Simulation summary

We ran HSE06 on Ru2PtAl3 (space group Cmmm) (at 3 GPa) and found that its electronic density of states near the Fermi level (within about 0.2 eV) is 0.152 states/eV per atom.

We ran rev-vdW-DF2 on Zr2Ta2Pt (space group I4/mmm) and found that its electronic density of states near the Fermi level (within about 0.2 eV) is 0.950 states/eV per atom.

We ran PBEsol on HfZrN (space group Pmn21, orthorhombic) and found that its electronic density of states near the Fermi level (within about 0.2 eV) is 0.465 states/eV per atom, its Voigt–Reuss–Hill shear modulus is 94.36 GPa, its Hill-averaged Young's modulus is 243.2 GPa, its polarization-averaged intraband plasma energy is 3.917 eV, its product of resistivity and electron mean free path, averaged over directions is 14.52 10⁻¹⁶ Ω m² and its Hill-averaged Poisson ratio is 0.289.

We ran r2SCAN on Zr3MoIr2 (space group Cmmm) and found that its electronic density of states near the Fermi level (within about 0.2 eV) is 0.414 states/eV per atom.

We ran optB88-vdW on NbSnS2Se2 (space group P-3m1, trigonal) ((0001) plane strained biaxially by +2.4%, remaining dimensions unchanged) and found that its electronic density of states near the Fermi level (within about 0.2 eV) is 0.434 states/eV per atom.

When HfNbSn (space group I4mm, tetragonal) is calculated with r2SCAN, the electronic density of states near the Fermi level (within about 0.2 eV) is 0.932 states/eV per atom, the average vF is 2.499 10⁵ m/s, the polarization-averaged intraband plasma energy is 3.098 eV, the intraband plasma energy for polarisation parallel to the basal plane is 2.842 eV, the ωp ∥ c is 3.556 eV and the product of resistivity and electron mean free path, averaged over directions is 14.16 10⁻¹⁶ Ω m².

We ran LDA on MnFeNiGa (space group F-43m, cubic) (external pressure of 5 GPa) and found that its electronic density of states near the Fermi level (within about 0.2 eV) is 0.742 states/eV per atom, its average vF is 1.460 10⁵ m/s, its near-EF spin polarization is 73.63 % and its largest single-site spin moment (m_max) is 2.615 μB.

When SnTe3 (space group P4/mmm, tetragonal) is calculated with HSE06 (remark: doubtful: the k-mesh, or the interpolation on it, may be too coarse), the electronic density of states near the Fermi level (within about 0.2 eV) is 0.376 states/eV per atom and the average vF is 12.89 10⁵ m/s.

We ran vdW-DF3-opt2 on Ta2W3C2N3 (space group P3m1, trigonal) and found that its electronic density of states near the Fermi level (within about 0.2 eV) is 0.218 states/eV per atom.

We ran SOGGA on VRh2Ga (space group P4/mmm, tetragonal) and found that its electronic density of states near the Fermi level (within about 0.2 eV) is 0.641 states/eV per atom and its average vF is 4.622 10⁵ m/s.

We ran r2SCAN on LaNiGa5 (space group P4/mmm, tetragonal) and found that its electronic density of states near the Fermi level (within about 0.2 eV) is 0.391 states/eV per atom.

We ran optB88-vdW on AgCu2AsTe4 (space group I-42m, tetragonal) ((001) biaxial strain, ε = +1.6%) and found that its electronic density of states near the Fermi level (within about 0.2 eV) is 0.282 states/eV per atom.

We ran HSE06 on PtNi4 (space group I4/m, tetragonal) (under uniaxial strain of -1.5% in the [110] direction) and found that its electronic density of states near the Fermi level (within about 0.2 eV) is 0.297 states/eV per atom, its near-EF spin polarization is -26.61 %, its largest single-site spin moment (m_max) is 1.094 μB, its energy difference ΔE with respect to the unstrained lattice is 0.098 meV per atom and its tension-positive uniaxial stress is 0.019 GPa.

When rock salt SnP (space group Fm-3m, cubic) is calculated with HSE06, the electronic density of states near the Fermi level (within about 0.2 eV) is 0.287 states/eV per atom and the average vF is 15.35 10⁵ m/s.

When NbVRu2 (space group P4/mmm, tetragonal) is calculated with HSE12s, the electronic density of states near the Fermi level (within about 0.2 eV) is 0.361 states/eV per atom, the average vF is 4.276 10⁵ m/s, the second-order elastic constant C11 is 414.8 GPa, the second-order elastic constant C12 is 290.7 GPa, the second-order elastic constant C13 is 214.4 GPa and the second-order elastic constant C33 is 435.2 GPa.

When PtSSe (space group R-3m, rhombohedral) (shear strain of +5.4% between the [1-100] and [0001] directions) is calculated with LDA, the electronic density of states near the Fermi level (within about 0.2 eV) is 0.151 states/eV per atom, the energy difference ΔE with respect to the unstrained lattice is 1.611 meV per atom and the shear component of the stress tensor is 0.330 GPa.